Calculated properties

TaVCu in Cmmm / DFT (r2SCAN) / average distance from Ta to its 14 nearest neighbors 2.851 Å
Ta<sub>2</sub>Ti<sub>2</sub>Mo<sub>5</sub> in Fmm2, #42 / DFT (r2SCAN) / average distance from Ta to its 14 nearest neighbors 2.958 Å
Ta2WSn in Ama2 / DFT (r2SCAN) / average distance from Ta to its 14 nearest neighbors 3.038 Å
TaTi<sub>5</sub>WCo<sub>5</sub> in Imm2, #44 / DFT-PBEsol / average distance from Ta to its 14 nearest neighbors 2.783 Å